compound & symmetry & case & method & remark & result \\
\hline
(100) PtAl₃ surface & #62 & 13.7 Å film & HSE06 hybrid DFT & doubtful: it includes the strain energy of another functional's geometry & surface energy per unit area 1.67 J m⁻² \\
MgInSnBi & - & thin (110)-oriented layer, about 7 Å thick (on the ordered crystal's own axes) & optB86b-vdW & - & vacuum work function 4.18 eV \\